r²SCAN ΔSCF predicts that the nitrogen interstitial (N_i) in B4 ZnO (charge +3, atom: Zn with 4 O at 1.84 to 2.16 Å and 1 Zn at 2.75 Å, 2.6 Å from the defect) (remark: such values missed their lab check, which had only other elements; metastable, as the same atoms form a lower defect) has a core-level Zn 2p binding-energy shift (relative to the perfect crystal) of 2.37 eV, an initial-state part of the Zn 2p shift (relative to the perfect crystal) of 2.64 eV and a final-state (screening) part of the Zn 2p shift (relative to the perfect crystal) of -0.27 eV. a collision-limit estimate on CCSD(T)//PBE0-D3(BJ) gives the gas-phase reaction CuCp(OH2) → CuCp + H2O (remark: not checked against measurements) a log10 of an upper bound on the high-pressure rate constant in s⁻¹ (200 °C) of 6.2, a log10 of an upper bound on the high-pressure rate constant in s⁻¹ (300 °C) of 7.9 and a log10 of an upper bound on the high-pressure rate constant in s⁻¹ (400 °C) of 9.2. HSE06 on r²SCAN+rVV10 geometries predicts that polar orthorhombic (Pca21) ZrO2 with 12.5% Ce on the cation sites, the dopants filling adjacent cation planes in turn, normal to the b axis (unclamped Zr28Ce4O64 supercell, homogeneous polarization inversion via centrosymmetric Pbcm, O shifting across the cation planes) (remark: not checked against measurements) has a switching barrier of 164.0 meV per formula unit. ωB97M-V//ωB97X-D3(BJ) gives gaseous ZnEt2(OH2) (name: aquadiethylzinc) (remark: the ion is at best metastable) a Zn 4s share of the extra electron's orbital in the fragmented anion of 30 %, a C 2p share of the extra electron's orbital in the fragmented anion of 14 %, a H 1s share of the extra electron's orbital in the fragmented anion of 9 %, a C 2s share of the extra electron's orbital in the fragmented anion of 7 %, a share of the extra electron's orbital in the fragmented anion that lies outside the free atoms' occupied shells of 37 % and a root-mean-square radius of the extra electron's orbital in the fragmented anion of 2.6 Å.